Simulation summary

1. (10-11) hcp Cd surface (P6_3/mmc), 9.5 Å film: GGA-PBE (remark: doubtful: the cells may differ in a second way, such as a distortion that only some of them made, so their differences needn't come from the stated change) extent of the slab's atomic coordinates along the surface normal 8.357 angstrom
2. (11-20) alpha-AlH3 surface, 9.0 Å film: GGA-PBE extent of the slab's atomic coordinates along the surface normal 9.091 angstrom, minimum interatomic distance 1.591 angstrom
3. (11-20) H2Cd2O2BrCl surface (P3m1), 7.4 Å film: GGA-PBEsol extent of the slab's atomic coordinates along the surface normal 6.755 angstrom, minimum interatomic distance 0.979 angstrom
4. (100) rutile VO2 surface (P4_2/mnm), 4.5 Å film: DFT-LDA extent of the slab's atomic coordinates along the surface normal 4.161 angstrom
5. (11-20) TiMoNH surface (R3m), 8.9 Å film: GGA-PBE extent of the slab's atomic coordinates along the surface normal 7.462 angstrom, minimum interatomic distance 1.912 angstrom
6. KGaF4 (I-4m2), (100) surface, 3.7 Å film: GGA-PBEsol extent of the slab's atomic coordinates along the surface normal 2.364 angstrom
7. (11-20) NiHI surface (P6_3/mmc), 4.4 Å film: GGA-PBE extent of the slab's atomic coordinates along the surface normal 3.107 angstrom, minimum interatomic distance 1.678 angstrom
8. (0001) Te-I surface, 15.9 Å film: GGA-PBEsol extent of the slab's atomic coordinates along the surface normal 13.10 angstrom
9. (101) SrBaH4 surface (P4/mmm), 3.5 Å film: GGA-PBE extent of the slab's atomic coordinates along the surface normal 1.789 angstrom, minimum interatomic distance 2.527 angstrom
10. (001) MgCuO2 surface (I4_1/amd), 4.5 Å film: DFT-LDA (remark: doubtful) extent of the slab's atomic coordinates along the surface normal 2.438 angstrom
11. RbLi2H3 (P-3m1), (11-20) surface, 5.0 Å film: GGA-PBE (remark: doubtful: the cells may differ in a second way, such as a distortion that only some of them made, so their differences needn't come from the stated change) extent of the slab's atomic coordinates along the surface normal 5.530 angstrom, minimum interatomic distance 1.774 angstrom
12. (110) delta-H4NBr surface, 14.0 Å film: r²SCAN extent of the slab's atomic coordinates along the surface normal 12.84 angstrom, minimum interatomic distance 1.018 angstrom
13. (0001) Li3Ga2 surface (R-3m), 4.6 Å film: GGA-PBEsol extent of the slab's atomic coordinates along the surface normal 3.992 angstrom
14. (100) ε-HfH2 surface, 3.5 Å film: GGA-PBEsol extent of the slab's atomic coordinates along the surface normal 2.053 angstrom, minimum interatomic distance 1.952 angstrom
15. (11-20) SrGa2H2 surface (P-3m1), 4.4 Å film: GGA-PBE extent of the slab's atomic coordinates along the surface normal 2.686 angstrom, minimum interatomic distance 1.734 angstrom
16. (010) Sn2Ge3SeTe4 surface (Cm), 8.5 Å film: GGA-PBEsol (remark: doubtful: the k-mesh, or the interpolation on it, may be too coarse) extent of the slab's atomic coordinates along the surface normal 6.732 angstrom, minimum interatomic distance 2.510 angstrom
17. NiH (Fm-3m), (001) surface, 5.5 Å film: GGA-PBEsol extent of the slab's atomic coordinates along the surface normal 4.005 angstrom, minimum interatomic distance 1.756 angstrom
18. (100) Zn5S4Te surface (I-4m2), 7.8 Å film: GGA-PBEsol (remark: doubtful: the cells may differ in a second way, such as a distortion that only some of them made, so their differences needn't come from the stated change) extent of the slab's atomic coordinates along the surface normal 6.895 angstrom
19. (001) rock-salt LiH surface, 16.1 Å film: r²SCAN extent of the slab's atomic coordinates along the surface normal 13.99 angstrom, minimum interatomic distance 1.951 angstrom
20. (010) Si5C2Ge3 surface (Cm), 5.3 Å film: GGA-PBEsol (remark: doubtful: the cell's symmetry or starting geometry may have kept it from a lower structure) extent of the slab's atomic coordinates along the surface normal 4.749 angstrom
21. (111) CdH2 surface (Fm-3m), 14.6 Å film: r²SCAN (remark: doubtful: the cells may differ in a second way, such as a distortion that only some of them made, so their differences needn't come from the stated change) extent of the slab's atomic coordinates along the surface normal 13.52 angstrom, minimum interatomic distance 1.765 angstrom
22. (11-20) Cs2HF surface (R-3m), 8.8 Å film: GGA-PBE extent of the slab's atomic coordinates along the surface normal 6.601 angstrom, minimum interatomic distance 2.830 angstrom